DFT results

## Fe₃Pt₂Ni₃ (No. 99)
WC results
D(E) averaged from about 0.2 eV below to about 0.2 eV above E_F: 0.936 states/eV per atom
spin polarisation of the electronic states near the Fermi level: -33.69 %
maximum spin magnetic moment on a single atom: 2.786 μB

## IrNiGe (Amm2)
r²SCAN results
D(E) averaged from about 0.2 eV below to about 0.2 eV above E_F: 0.628 states/eV per atom

## PdCuAuIn (No. 216), at p = 5 GPa
DFT-LDA results
D(E) averaged from about 0.2 eV below to about 0.2 eV above E_F: 0.313 states/eV per atom
average v_F: 11.53 10⁵ m/s

## LiGaTe₂ (No. 166)
GGA-PBE results
D(E) averaged from about 0.2 eV below to about 0.2 eV above E_F: 0.383 states/eV per atom
average v_F: 4.415 10⁵ m/s

## NbSnO₄ (No. 65), at p = 3 GPa
GGA-PBE results
D(E) averaged from about 0.2 eV below to about 0.2 eV above E_F: 0.272 states/eV per atom

## ordered Zr₀.₅Ti₀.₅N (No. 166)
GGA-PBE results
D(E) averaged from about 0.2 eV below to about 0.2 eV above E_F: 0.410 states/eV per atom

## Zr₃Mg (No. 223)
LDA (VWN) results
remark: doubtful
D(E) averaged from about 0.2 eV below to about 0.2 eV above E_F: 1.049 states/eV per atom

## Pt5Ni3 (Cmm2), -1% biaxial strain in the (100) plane
GGA-PBE results
D(E) averaged from about 0.2 eV below to about 0.2 eV above E_F: 1.561 states/eV per atom
spin polarisation of the electronic states near the Fermi level: -49.67 %
maximum spin magnetic moment on a single atom: 0.862 μB
E_strained − E_unstrained: 3.250 meV/atom
average in-plane stress (σ_xx + σ_yy)/2 (tensile > 0): -3.632 GPa

## fluorite-type PtAl₂ (No. 225)
GGA-PBE results
D(E) averaged from about 0.2 eV below to about 0.2 eV above E_F: 0.398 states/eV per atom
average v_F: 9.962 10⁵ m/s
G_H: 37.61 GPa
E_VRH: 102.3 GPa
c11: 165.3 GPa
c12: 100.3 GPa

## ordered NbAs₀.₅P₀.₅ (No. 44), -1.5% biaxial strain parallel to (001)
WC results
D(E) averaged from about 0.2 eV below to about 0.2 eV above E_F: 0.191 states/eV per atom

## MoGeSi (No. 107), +2.4% equibiaxial strain in (001), other strain components zero
RPBE results
remark: doubtful: the average over energy may be far from the value at the Fermi level itself, and can even change the other way
D(E) averaged from about 0.2 eV below to about 0.2 eV above E_F: 0.148 states/eV per atom

## Fe2GeO (Cmmm)
GGA-PBE results
D(E) averaged from about 0.2 eV below to about 0.2 eV above E_F: 0.692 states/eV per atom
average v_F: 2.730 10⁵ m/s
spin polarisation of the electronic states near the Fermi level: -37.02 %
maximum spin magnetic moment on a single atom: 2.452 μB

## KCu₄Se₃ (No. 123)
r²SCAN results
D(E) averaged from about 0.2 eV below to about 0.2 eV above E_F: 0.414 states/eV per atom

## D022 NbNi₃
r²SCAN results
D(E) averaged from about 0.2 eV below to about 0.2 eV above E_F: 0.394 states/eV per atom
average v_F: 4.248 10⁵ m/s

## HAsTe3 (R-3), at 2 GPa
DFT-LDA results
D(E) averaged from about 0.2 eV below to about 0.2 eV above E_F: 0.446 states/eV per atom

## Ti₄O₅ (No. 87), at p = 12 GPa
revPBE results
D(E) averaged from about 0.2 eV below to about 0.2 eV above E_F: 0.419 states/eV per atom

## LuLaPCl (No. 160), in the LuYPCl lattice
GGA-PBEsol results
D(E) averaged from about 0.2 eV below to about 0.2 eV above E_F: 0.430 states/eV per atom
average v_F: 5.642 10⁵ m/s

## Ag2PdSn (P4/nmm), on the lattice of Ag2NiSn
GGA-PBE results
D(E) averaged from about 0.2 eV below to about 0.2 eV above E_F: 0.339 states/eV per atom

## Heusler LiAg₂In, +2% axial strain in the [111] direction
DFT-LDA results
D(E) averaged from about 0.2 eV below to about 0.2 eV above E_F: 0.281 states/eV per atom
average v_F: 12.24 10⁵ m/s

## α-Hf, at p = 4.5 GPa
r²SCAN results
D(E) averaged from about 0.2 eV below to about 0.2 eV above E_F: 0.655 states/eV per atom
average v_F: 4.278 10⁵ m/s

## In₄GaN₃As₂ (No. 160), at p = 20 GPa
GGA-PBE results
D(E) averaged from about 0.2 eV below to about 0.2 eV above E_F: 0.298 states/eV per atom

## LuBiO₃ (No. 140)
PW91 results
D(E) averaged from about 0.2 eV below to about 0.2 eV above E_F: 0.139 states/eV per atom

## PbSnSe3 (R3m)
r²SCAN+rVV10 results
D(E) averaged from about 0.2 eV below to about 0.2 eV above E_F: 0.204 states/eV per atom

## TiMo₃N₄ (No. 187), +3% biaxial strain parallel to (112̄0)
GGA-PBE results
D(E) averaged from about 0.2 eV below to about 0.2 eV above E_F: 0.463 states/eV per atom
E_strained − E_unstrained: 37.03 meV/atom
average in-plane stress (σ_xx + σ_yy)/2 (tensile > 0): 19.11 GPa